First-principles data

Compound  System  Functional  Remark  C_Q (e²qQ/h) of ¹⁷O [MHz]
low-density amorphous InGaZnO4 (4.75 g/cm³)  O atom (bonded to 1 In, 1 Ga and 1 Zn; 3.14 Å from the defect) at interstitial H (charge -1; as H on metal; nearest metals Zn at 1.7 Å, In at 2.2 Å, In at 2.2 Å, Ga at 2.9 Å and In at 3.3 Å)  LAK on r²SCAN geometries  such values missed their lab check; a learned potential made the glass; usually not the lowest form at this charge; includes a lasting rearrangement of the glass  4.07